Computed values

tetragonal Ag2MnSiSe4 (space group I-4) | GGA-PBEsol (remark: doubtful) | direction-averaged hole mass mh (harmonic mean) 1.266 m₀